Within RPBE//rev-vdW-DF2, an adlayer of CN on Si-terminated tetragonal WSi2(112) (1.24 nm² cell) (remark: not checked against measurements; the surface itself rearranges) is found to have a mean formation energy per adsorbate (4.8 per nm², against CH4(g), NH3(g) and H2(g)) of 2.82 eV and a mean formation energy per adsorbate (9.6 per nm², against CH4(g), NH3(g) and H2(g)) of 3.22 eV.
a reaction intermediate along the gas-phase insertion pathway from HfCl4 and SiF2 to Hf(SiClF2)Cl3 (singlet, both breaking and forming bonds present) was studied in ωB97X-D3(BJ), where its entropy at 298 K and 1 bar relative to the separated reactants equals -165.0 J/(mol K), its Hf-F distance (shorter additional bond between the two reactants) equals 2.27 Å, its Hf-F Mayer bond order (shorter additional bond between the two reactants) equals 0.29, its Hf-F distance (longer additional bond between the two reactants) equals 2.28 Å, its Hf-F Mayer bond order (longer additional bond between the two reactants) equals 0.29 and its total Hirshfeld charge on the first reactant's atoms equals -0.03 e.
The band of the antisymmetric N-H stretch of hydrogen-bonded NH2 bonded to Si (6 modes per cell) on β-Si3N4(10-10) with 4.5 NH2/nm² and 4.5 NH/nm² (lateral cell size 1.3 nm²) was studied in HSE06-D3(BJ), where its mean length of the stretching bonds equals 1.013 Å.
Within ωB97M-V//ωB97X-D3(BJ), the gas-phase dissociative ionization e⁻ + TiCl4(NMe3) → TiCl3(NMe3)⁺ + Cl + 2 e⁻ (remark: not checked against measurements) is found to have a thermochemical threshold energy at 0 K of 10.02 eV.
Within HSE, F on O's site next to N on O's site in monoclinic HfO2 (space group P21/c) (charge +1, spin 1/2, on the O site with 3 Hf at a mean 2.08 Å and the O site with 3 Hf at a mean 2.08 Å, about C1 symmetry, nucleus: F with 3 Hf at 2.17 to 2.28 Å and 1 O at 2.48 Å, part of the defect, 2.76 Å from the atom with the most spin) (remark: this charge is never the stable one; in a test radical the isotropic part was over 25% off the all-electron value) is found to have an isotropic ¹⁹F hyperfine coupling a of 21.5 MHz and an axial ¹⁹F hyperfine coupling b (A∥ = a + 2b) of 12.3 MHz.
In_3 on one layer of hexagonal BN (h-BN) (energetically preferred flat adsorption geometry) was studied in r²SCAN+rVV10, where its shortest In-In distance within the cluster equals 2.90 Å, its shortest distance to a surface N atom equals 3.56 Å, its net Bader charge on the cluster equals 0.09 e, its net Hirshfeld spin moment on the cluster equals 2.8 μB and its adhesion energy against the free cluster frozen in this shape (positive if bound) equals 0.48 eV.
the gas-phase reaction HF + Si(OSiH3)3 → H + SiF(OSiH3)3 (second reactant: a molecular model of an E′ centre, which is a threefold Si with an unpaired electron; surface modeled: silica) was studied in PBE0-D3(BJ)//ωB97X-D3(BJ) (remark: not checked against measurements), where its activation enthalpy at 298 K (from separated reactants, doublet path) equals 47.4 kJ/mol.
W on Ti's site in Ti2CN (space group I41/amd) (an ordered alloy) was studied in RPBE on r²SCAN geometries (remark: not checked against measurements), where its solution energy (against bulk W and bulk Ti) equals 2.29 eV.
the intermediate in the aqueous cleavage of the Si-O bond of Si(OH)2F-OSi(OH)3 (a cluster model of SiO2) by OH⁻ (3 further explicit waters, etchant at 1 mol/L, associative path; at this point: adduct) was studied in B3LYP-D4/C-PCM, where its Si-O distance (bond to the leaving group) equals 1.717 Å.
an unsupported (-111) nanosheet comprising 6 cationic layers of m-HfO2 (P21/c) (bare, doped with 1 La for Hf and 1 interstitial H per 44 Å² cell, dopants in the second cation layer) was studied in LDA on r²SCAN+rVV10 geometries (remark: not checked against measurements), where its solution energy (taking up hexagonal La2O3 and H2O and giving off monoclinic HfO2) equals 0.547 eV per La and its change on doping in the vacuum-level step (face near the dopants minus far face) equals 0.61 eV.
The mean spectrum of 8 random O atoms in amorphous InGaZnO4 generated with a cooling rate of 3 K/ps (melt-quench model no. 2, without defects, 1 eV smearing, energy calibration from the experimental ZnO peak position) was studied in r²SCAN with a full core hole (remark: not checked against measurements; a learned potential made the glass), where its peak cross-section of the O K-edge absorption (1st of 2 peaks) equals 0.97 Mb and its peak cross-section of the O K-edge absorption (2nd of 2 peaks) equals 0.81 Mb.
Within harmonic transition-state theory on rev-vdW-DF2, the reaction CHNH2* → CNH2* + H* on Ru/Si-terminated CsCl-type RuSi(110) (remark: this method missed its lab check on barriers) is found to have a log10 of the forward rate constant in s⁻¹ (200 °C) of 8.2, a log10 of the forward rate constant in s⁻¹ (300 °C) of 8.8, a log10 of the forward rate constant in s⁻¹ (400 °C) of 9.3 and a log10 of the backward rate constant in s⁻¹ (300 °C, per site at unit coverages) of 9.2.
SiH3(NMe2) adsorbed on bare GaAs(110) (molecular adsorbate, areal density 0.74 nm⁻²) was studied in r²SCAN+rVV10 (remark: this method missed its lab check), where its adsorption energy (negative if bound) equals -0.96 eV.
Within r²SCAN+rVV10, the etch step *TiCl + *O + HF(g) + HF(g) → *TiCl-F + *O-H + HF(g) (HF splitting its H-F bond over TiCl and O, with a second HF as the proton's relay) on chlorinated (110) surface of rutile TiO2 bearing 2.6 Cl/nm² at terminal sites and 2.6 Cl/nm² at bridging sites (lateral cell area of 1.15 nm²) (remark: not checked against measurements; includes the strain of a crowded layer; other bonds change too; sensitive to the slab's thickness; the product isn't quite the equation's) is found to have a reaction energy (from the separated reactants to the separated products) of -1.26 eV, a reaction energy (from the separated reactants to the adsorbed products, before desorption) of -1.90 eV and a desorption energy of the gaseous product of 0.64 eV.
the reaction Rh(CH2CHCHCH2)(Cp)* → Rh(Cp)* + CH2CHCHCH2* on Rh(111) was studied in r²SCAN+rVV10//rev-vdW-DF2 (remark: this method puts whole depositions too far uphill; the slab's lower magnetic state isn't used), where its reaction energy (each species adsorbed separately) equals -0.59 eV.
CoCp2 adsorbed on bare NiSi(010), in the setting Pnma, whose b is the shortest axis (molecular adsorbate, areal density 0.89 nm⁻²) was studied in vdW-DF2 (remark: partly dissociated, with a bond stretched by over 18%; the thin slab distorts; the surface is metastable, as it has a lower form), where its shortest bond from adsorbate C to surface Si equals 2.00 Å.